DFT results

| crystal | space group | case | functional | result |
|---|---|---|---|---|
| Ca2AuCu3 | Cm | - | HSEsol+SOC | near-Fermi-level density of states (DOS, window half-width ≈ 0.2 eV) 0.317 states/eV per atom |
| Pb2TeSe4S2 | C2 | - | mBEEF | near-Fermi-level density of states (DOS, window half-width ≈ 0.2 eV) 0.436 states/eV per atom |
| VCu3 | Pm-3m | in the unit cell of VIr3 | SCAN | near-Fermi-level density of states (DOS, window half-width ≈ 0.2 eV) 0.597 states/eV per atom; avg. Fermi velocity vF 3.620 10⁵ m/s; degree of spin polarisation around EF 8.16 %; maximum site-projected spin moment 2.385 μ_B |
| L12 PdCu3 | Pm-3m | - | PBEsol | near-Fermi-level density of states (DOS, window half-width ≈ 0.2 eV) 0.388 states/eV per atom; avg. Fermi velocity vF 6.851 10⁵ m/s |
| Ta2V3Mo | R-3m | - | LDA | near-Fermi-level density of states (DOS, window half-width ≈ 0.2 eV) 0.625 states/eV per atom |
| MoCo2 | Cmcm | - | HSE06 | near-Fermi-level density of states (DOS, window half-width ≈ 0.2 eV) 0.592 states/eV per atom |
| ordered LaTa0.5Nb1.5Ru2 | C222 | - | SG4 | near-Fermi-level density of states (DOS, window half-width ≈ 0.2 eV) 0.784 states/eV per atom |
| Zn3Al | I4/mmm | - | LDA | near-Fermi-level density of states (DOS, window half-width ≈ 0.2 eV) 0.298 states/eV per atom; avg. Fermi velocity vF 14.19 10⁵ m/s |